diamond cubic silicon [Fd-3m, no. 227], aluminum interstitial, charge +1, atom: Al with 10 Si at 2.48 to 2.77 Å, part of the defect
functional: HSE06 ΔSCF on r2SCAN geometries
remark: such values missed their lab check, which had only other elements; one k-point can split like atoms by about 0.3 eV
core-level Al 2p binding-energy shift (relative to Al on Si's site at charge -1): 2.10 eV

amorphous In-Ga-Zn oxide (In:Ga:Zn = 1:1:2), O atom (bonded to 2 In and 1 Zn; 3.71 Å from the defect) at interstitial H (charge -1; as H on metal; nearest metals Ga at 1.6 Å, Zn at 2.1 Å, Ga at 2.6 Å, Zn at 2.7 Å and Ga at 3.1 Å)
functional: LAK on r2SCAN geometries
remark: such values missed their lab check; a learned potential made the glass; usually not the lowest form at this charge
quadrupole coupling C_Q of ¹⁷O: 4.61 MHz

a-InGaZnO4 (cooling rate 270 K/ps), O atom (bonded to 1 In and 3 Zn; 3.12 Å from the defect) at an O vacancy holding two H (charge +2; as one H on metal and a hydroxyl; the missing O was bonded to 3 Zn; nearest metals Zn at 1.8 Å, Zn at 2.2 Å, Zn at 2.5 Å, Zn at 3.2 Å and In at 3.7 Å)
functional: HSE06 on r2SCAN geometries
remark: such values missed their lab check; a learned potential made the glass
quadrupole coupling C_Q of ¹⁷O: 0.63 MHz

bare NiSi(010), in the setting Pnma, whose b is the shortest axis, C atom (in C5H5Mg; bonded to H, 2 C and Mg; one of 5 alike) of reacted MgCp2 (split into C5H5Mg (on Ni) and C5H5 (on Ni and Si)), coverage 0.89 per nm²
functional: PBEsol ΔSCF on r2SCAN+rVV10 geometries
remark: its lab check passed, but had no case like this; the thin slab distorts; the surface is metastable, as it has a lower form; other products may be lower; a charge-transfer final state, so the main line may lie higher
core-level C 1s binding energy (from the Fermi level, calibrated to one measured line): 284.51 eV

wurtzite aluminum nitride, boron interstitial
functional: HSE06
remark: a lower state may be missing; this method missed its lab check on levels
zero phonon line (electron capture at charge +2): 2.96 eV
relaxation energy (electron capture at charge +2): 1.21 eV
emission peak if radiative (electron capture at charge +2): 1.75 eV
emission width at 300 K (electron capture at charge +2): 0.75 eV

reaction 2 Rh(acac)(CO)2(g) + 11 AlH3(N(CH3)3)(g) → Rh2Al9(s) + 2 AlH2(acac)(g) + 11 N(CH3)3(g) + 4 CO(g) + 29/2 H2(g), acac: acetylacetonate
functional: r2SCAN+rVV10//rev-vdW-DF2
remark: this method missed its lab check, putting depositions too far uphill
electronic reaction energy: -5.04 eV
reaction free energy with each gas at 1 bar (200 °C): -16.77 eV
reaction free energy with each gas at 1 bar (300 °C): -19.02 eV
reaction free energy with each gas at 1 bar (400 °C): -21.29 eV

CH3-capped (101) facet of SiO2 in the α-cristobalite phase with 4.9 Si–CH3 bonds per nm², surface Si atom (bonded to 3 O, and to C of the adsorbate; 2.3 Å below the adsorbate-free surface's top heavy atom) beside reacted CO (turned into C2H3O (with CH3 from the slab, on Si)), surface coverage 0.61 nm⁻²
functional: PBEsol ΔSCF on r2SCAN+rVV10 geometries
remark: its lab check passed, but had no case like this; other products may be lower
core-level Si 2p3/2 binding energy (from the vacuum level of the adsorbate-free surface, calibrated to one measured line): 106.90 eV
core-level Si 2p3/2 binding-energy shift (relative to the substrate's own line): -0.32 eV

the gas-phase reaction Zr(NEtMe)4 + HF → ZrF(NEtMe)3 + HNEtMe
functional: PBE0-D3(BJ)
remark: not checked against measurements; the reactants first form a complex; the barrier from the reactants' complex may be much higher
activation enthalpy at 298 K (one step, from separated reactants): -51.4 kJ/mol
activation entropy at 298 K and 1 bar (one step, from separated reactants): -161 J/(mol K)

monoclinic HfO2 [P21/c], interstitial Hf, charge +3, spin 1/2, about C1 symmetry, nucleus: Hf with 7 O at 2.02 to 2.38 Å and 1 Hf at 2.56 Å, part of the defect and with the most spin
functional: HSE06
remark: hardly checked against measurements for such a metal; the orbital term is left out, and may be large; the isotropic part lacks core polarization
isotropic ¹⁷⁷Hf hyperfine coupling a: -8.05 MHz
axial ¹⁷⁷Hf hyperfine coupling b (A∥ = a + 2b): 15.4 MHz

gaseous BeO, name: beryllium monoxide
functional: ωB97M-V//ωB97X-D3(BJ)
Be 2s share of the extra electron's orbital in the relaxed anion: 68 %
O 2p share of the extra electron's orbital in the relaxed anion: 6 %
share of the extra electron's orbital in the relaxed anion that lies outside the free atoms' occupied shells: 24 %
root-mean-square radius of the extra electron's orbital in the relaxed anion: 1.9 Å

the reaction Al(CH3)Cl2* → Al(CH3)Cl* + Cl* on Rh(211)
functional: harmonic transition-state theory on r2SCAN+rVV10//rev-vdW-DF2
remark: the same calculation in rev-vdW-DF2 missed its lab check on barriers; the slab's lower magnetic state isn't used
log10 of the forward rate constant in s⁻¹ (200 °C): 11.7
log10 of the forward rate constant in s⁻¹ (300 °C): 11.8
log10 of the forward rate constant in s⁻¹ (400 °C): 11.9
log10 of the backward rate constant in s⁻¹ (300 °C, per site at unit coverages): 8.8
log10 of the reaction probability per collision from the gas (300 °C): 0.0

1 ML H(fcc)/Ru(0001), surface Ru atom (bonded to 3 H and 9 Ru, and to C of the adsorbate; 0.5 Å above the adsorbate-free surface's top heavy atom) beside intact adsorbed CO, surface coverage 0.99 nm⁻²
functional: r2SCAN+rVV10
bond length Ru-H: 1.82 Å
shortest bond length Ru-Ru: 2.76 Å
longest bond length Ru-Ru: 3.01 Å
bond length Ru-C (to the adsorbate): 1.85 Å

the reactant complex of the gas-phase ligand exchange Rh(CH2CHCHCH2)Cp + AlH3 → RhH(CH2CHCHCH2) + AlH2Cp, singlet
functional: ωB97X-D3(BJ)
entropy at 298 K and 1 bar relative to the separated reactants: -156.8 J/(mol K)
Rh-Al distance (additional bond between the two reactants): 2.70 Å
Rh-Al Mayer bond order (additional bond between the two reactants): 0.33
C-Al distance (additional bond between the two reactants): 1.98 Å
C-Al Mayer bond order (additional bond between the two reactants): 0.90
total Hirshfeld charge on the first reactant's atoms: 0.18 e

electron-attachment-induced fragmentation of vapor-phase RhF2 into RhF⁻ and neutral F
functional: ωB97M-V//ωB97X-D3(BJ)
remark: not checked against measurements; a ground state's spin is unsure
thermochemical threshold energy at 0 K: 3.23 eV

tantalum trialuminide [I4/mmm, no. 139], (101) facet, outer planes as cut: Ta/Al/Al/Al at depths of 0.0/0.9/1.8/2.6 Å, axes: 3.8 × 3.8 × 8.6 Å
functional: RPBE//rev-vdW-DF2
remark: not checked against measurements
work function: 3.24 eV
experiment: Al3Ta (phase not stated): work function 3 eV (1500 K, approximate)

the gas-phase dissociative electron attachment e⁻ + SeHF → SeH⁻ + F
functional: PBE0-D3(BJ)//ωB97X-D3(BJ)
remark: not checked against measurements
thermochemical threshold energy at 0 K: 1.11 eV

gas-phase dissociation HfCpF → HfCp + F
functional: PBE0-D3(BJ)//ωB97X-D3(BJ)
remark: not checked against measurements
bond dissociation energy at 0 K: 6.82 eV

bixbyite indium sesquioxide, defect pair of the hydrogen interstitial and interstitial oxygen, charge +1, C1 symmetry, local vibrational mode: the highest of 4, mainly a stretch of O-H
functional: RPBE at r2SCAN's lattice
remark: rough, as the stretch pulls hard on its neighbours
harmonic wavenumber (80-site cell, one k-point): 2416 cm-1

adsorbate-free W(110) against non-crystalline Si3N4 with 4.3 NH2 and 4.3 NH per square nanometre, initial uptake of Mo(CO)6 after the inhibitor pyrrole (100 Pa; a layer with a one-molecule gap in each cell wherever it stays), 10 Pa precursor partial pressure
functional: transition-state theory on rev-vdW-DF2//r2SCAN+rVV10 (no better than guessing on published processes)
remark: this method missed its lab check on sticking probabilities; first steps on ideal surfaces, not a film's selectivity; one patch of a glass that a learned potential made; the slab has a lower form; this approach missed its lab check on selectivity; uptake on Si3N4 is rough; uptake on W(110) is rough
log10 of the uptake rate on W(110) over that on Si3N4 (150 °C): 9.2
log10 of the uptake rate on W(110) over that on Si3N4 (250 °C): 6.1

CH2 adsorbed on the ScSi (010) face terminated by scandium and silicon (c axis shortest, b axis longest)
functional: optB88-vdW//rev-vdW-DF2
remark: the same calculation in rev-vdW-DF2 missed its lab check; the program warned about an electronic state
formation energy (against CH4(g) and H2(g)): 1.10 eV

α-aluminium oxide, phosphorus on the aluminum site, net magnetization 1 μB (q = +1), 0 μB (q = 0)
functional: HISS
remark: one charge is never the lowest (negative U); such values missed their lab check
relaxation energy (charge +1, from the geometry of charge 0): 1.82 eV
Huang Rhys factor (charge +1, from the geometry of charge 0): 25
effective phonon energy (charge +1, along the +1/0 configuration coordinate): 67 meV
relaxation energy (charge 0, from the geometry of charge +1): 1.99 eV
Huang Rhys factor (charge 0, from the geometry of charge +1): 27
effective phonon energy (charge 0, along the +1/0 configuration coordinate): 67 meV

wurtzite gallium(III) nitride [P63mc, no. 186], interstitial beryllium (Be_i) diffusion, path: the lowest for long-range travel within one plane, charge +2
functional: HSE06
remark: a rival form or path lies close; not checked against measurements
lowest principal value of the saddle's elastic dipole less the ground state's orientation average (positive if it expands the crystal): -1.5 eV
middle principal value of the saddle's elastic dipole less the ground state's orientation average (positive if it expands the crystal): -1.5 eV
highest principal value of the saddle's elastic dipole less the ground state's orientation average (positive if it expands the crystal): 0.6 eV

gas-phase reaction TaCl4(SMe) → TaCl4 + SMe
functional: ωB97M-V//PBE0-D3(BJ)
remark: not checked against measurements
bond dissociation enthalpy at 298 K: 249.9 kJ/mol
Gibbs energy of reaction at 298 K and 1 bar: 198 kJ/mol
Gibbs energy of reaction at 500 K and 1 bar: 163 kJ/mol
Gibbs energy of reaction at 700 K and 1 bar: 128 kJ/mol

bare Cu(111), reaction MoCl5 → MoCl5* (between the inhibitors) at a full inhibitor layer of acetic acid (bound by AcOH → C2H3O2* + ½ H2; 6.7 per nm²), less one molecule per cell,, 1.48 nm² cell, gas at 10 Pa
functional: transition-state theory on optB88-vdW//r2SCAN+rVV10
remark: not checked against measurements; from a constrained structure, not a true saddle; the adsorbed precursor is ionized, so this holds only at about one per cell; the inhibitors move aside, over an unknown barrier; the product can fall back, so it assumes a further step that takes 1 s; the top may be a constrained point on the way into the layer; with estimated vibrations
log10 of the net rate per site in s⁻¹, ignoring competing reactions (250 °C): 2.6
log10 of the net rate per site in s⁻¹, ignoring competing reactions (400 °C): -1.0
log10 of the net rate per site in s⁻¹, ignoring competing reactions (550 °C): -3.2

CpMo(CO)2(allyl)/N2H4 thermal ALD process for Mo on Mo(321), doses: 10 Pa for 2 s then 100 Pa for 10 s, with 5 s purges
functional: a mean-field microkinetic model on rev-vdW-DF2 (worse than guessing on published processes)
remark: this model missed its lab check; every site acts as a step edge in the model; the precursor already loosens a ligand as it lands; the model has no sink for the precursor's carbon, so any that stays limits growth; saturation is unsure, as dense layers rebuild the surface; no growth of Mo, with solid C favoured; that may be false, as this functional puts deposition too far uphill; not yet steady
net Mo growth per cycle (300 °C): 0.020 atoms/nm²

clean wurtzite ZnO(10-10) surface, ligand transfer O* + COCl2 → O-COCl* + Cl*, which hands Cl to a top Zn atom (originally bonded to 3 O), 1.34 nm² supercell
functional: r2SCAN+rVV10
length of the new Cl-Zn bond in the product: 2.28 Å
length of the new C-O bond in the product: 1.29 Å

gas-phase ligand exchange between WCl5 and SiH2Cl2 to form WHCl4 and SiHCl3
functional: CCSD(T)//ωB97X-D3(BJ)
remark: not checked against measurements; strong spin-orbit coupling is left out
reaction enthalpy at 298 K: -8.6 kJ/mol

tin interstitial in amorphous TiN, relaxation started from the biggest holes in the network, averaged over sites
functional: r2SCAN
remark: this method missed its lab check; a learned potential made the glass; the glass settled further at some sites; single hops understate the barrier to diffusion
barrier of the easiest single hop: 2.17 eV
solution energy at the easiest hop's saddle (against bulk Sn): 3.59 eV

SiHCl(ads) on Mo3Si(110) with Si termination
functional: r2SCAN+rVV10//rev-vdW-DF2
remark: the same calculation in rev-vdW-DF2 missed its lab check; some starts fell apart, so it may be short-lived
formation energy (against SiH4(g), HCl(g) and H2(g)): -1.87 eV

8-formula-unit anatase TiO2 cell containing 1 substitutional Al_Ti and 1 interstitial Li_i, space group P222, fully optimized lattice, most stable atomic arrangement found, axes referred to ideal anatase with a ≤ b
functional: PBEsol
remark: the same calculation in PBEsol on the r2SCAN+rVV10 structure missed its lab check
optical permittivity along a: 6.32
optical permittivity along b: 6.32
optical permittivity along c: 5.80

amorphous In-Ga oxide (In:Ga = 1:2), Ga atom (bonded to 5 O; 2.44 Å from the defect) at an O vacancy holding two H (charge +2; as one H on metal and a hydroxyl; the missing O was bonded to 4 Ga; nearest metals Ga at 1.8 Å, Ga at 2.0 Å, Ga at 2.2 Å, Ga at 2.2 Å and Ga at 3.3 Å)
functional: r2SCAN
remark: not checked against measurements; a learned potential made the glass; without the cell's charged background, about 0.2 eV higher per unit of positive charge; with the core hole its sign may differ
initial-state Ga 1s binding-energy shift (relative to its element's mean in the defect-free film): 0.43 eV
initial-state Ga 1s binding-energy shift (relative to the same atom without the defect): 0.41 eV

Ce-doped monoclinic (P21/c) HfO2 with 6.25% of the cation sites substituted, the dopants filling adjacent cation planes in turn, normal to the polar phase's c axis, Hf30Ce2O64 supercell, cell shape and volume relaxed to zero stress
functional: LDA
remark: not checked against measurements
mean optical permittivity: 5.14